Calculated properties

Crystal, Symmetry, Theory, Result
Ag2Mn3S6, "C2/m, #12", r2SCAN, "electrons per atom (filled shells, Ag 4d) 9.8; band centre from the Fermi level (filled shells, Ag 4d) -3.83 eV; electrons per atom (filled shells, Mn 3d) 5.2; band centre from the Fermi level (filled shells, Mn 3d) -3.64 eV; electrons per atom (filled shells, S 3p) 4.8; band centre from the Fermi level (filled shells, S 3p) -3.56 eV"
Ta2BSb, "P63/mmc, #194", r2SCAN, "electrons per atom (filled shells, Sb 5p) 3.5; band centre from the Fermi level (filled shells, Sb 5p) -3.77 eV"